{"compound": "a-In2O3", "system": "pristine", "method": "DFT-r2SCAN", "remark": "such values missed their lab check; a learned potential made the glass", "mean size of the quadrupole coupling C_Q of ¹⁷O (mean over 7 quenched samples) [MHz]": 3.08, "mean size of the quadrupole coupling C_Q of ¹⁷O (lowest of 7 quenched samples) [MHz]": 2.92, "mean size of the quadrupole coupling C_Q of ¹⁷O (highest of 7 quenched samples) [MHz]": 3.32, "scatter (1σ) of the mean size of the quadrupole coupling C_Q of ¹⁷O (over 7 quenched samples) [MHz]": 0.14}
{"compound": "non-crystalline In–Ga–Zn oxide with [In]:[Ga]:[Zn] = 1:3:6", "system": "84 O atoms, undefected host, quenched structure no. 5", "method": "HSE06 on r²SCAN geometries", "remark": "such values missed their lab check; a learned potential made the glass", "mean size of the quadrupole coupling C_Q of ¹⁷O (over all) [MHz]": 3.49, "mean size of the quadrupole coupling C_Q of ¹⁷O (over the 32 bonded to 3 metals) [MHz]": 4.76, "mean size of the quadrupole coupling C_Q of ¹⁷O (over the 51 bonded to 4 metals) [MHz]": 2.73}
{"compound": "amorphous gallium zinc oxide with an atomic Ga:Zn ratio of 1:2", "system": "pristine", "method": "r²SCAN with semicore states", "remark": "such values missed their lab check; a learned potential made the glass", "mean size of the quadrupole coupling C_Q of ¹⁷O (mean over 7 quenched samples) [MHz]": 3.67, "mean size of the quadrupole coupling C_Q of ¹⁷O (lowest of 7 quenched samples) [MHz]": 3.60, "mean size of the quadrupole coupling C_Q of ¹⁷O (highest of 7 quenched samples) [MHz]": 3.87, "scatter (1σ) of the mean size of the quadrupole coupling C_Q of ¹⁷O (over 7 quenched samples) [MHz]": 0.09, "mean size of the quadrupole coupling C_Q of ⁶⁷Zn (mean over 7 quenched samples) [MHz]": 24.0, "mean size of the quadrupole coupling C_Q of ⁶⁷Zn (lowest of 7 quenched samples) [MHz]": 22.2}
{"compound": "amorphous In-Zn oxide (In:Zn = 1:1)", "system": "defect-free", "method": "HSE06 on r²SCAN geometries", "remark": "such values missed their lab check; a learned potential made the glass", "mean size of the quadrupole coupling C_Q of ¹⁷O (mean over 7 quenched samples) [MHz]": 2.80, "mean size of the quadrupole coupling C_Q of ¹⁷O (lowest of 7 quenched samples) [MHz]": 2.63, "mean size of the quadrupole coupling C_Q of ¹⁷O (highest of 7 quenched samples) [MHz]": 3.04, "scatter (1σ) of the mean size of the quadrupole coupling C_Q of ¹⁷O (over 7 quenched samples) [MHz]": 0.14, "mean size of the quadrupole coupling C_Q of ⁶⁷Zn (mean over 7 quenched samples) [MHz]": 21.7, "mean size of the quadrupole coupling C_Q of ⁶⁷Zn (lowest of 7 quenched samples) [MHz]": 19.4}
{"compound": "non-crystalline In–Ga–Zn oxide with [In]:[Ga]:[Zn] = 3:2:1", "system": "102 O atoms, undefected host, quenched structure no. 3", "method": "DFT-r2SCAN", "remark": "such values missed their lab check; a learned potential made the glass", "mean size of the quadrupole coupling C_Q of ¹⁷O (over all) [MHz]": 3.64, "mean size of the quadrupole coupling C_Q of ¹⁷O (over the 49 bonded to 3 metals) [MHz]": 4.68, "mean size of the quadrupole coupling C_Q of ¹⁷O (over the 52 bonded to 4 metals) [MHz]": 2.69}
{"compound": "a-Ga2O3", "system": "108 O atoms, undefected host, quenched structure no. 7", "method": "HSE06 on r²SCAN geometries", "remark": "such values missed their lab check; a learned potential made the glass", "mean size of the quadrupole coupling C_Q of ¹⁷O (over all) [MHz]": 5.43, "mean size of the quadrupole coupling C_Q of ¹⁷O (over the 99 bonded to 3 metals) [MHz]": 5.62, "mean size of the quadrupole coupling C_Q of ¹⁷O (over the 7 bonded to 4 metals) [MHz]": 2.63}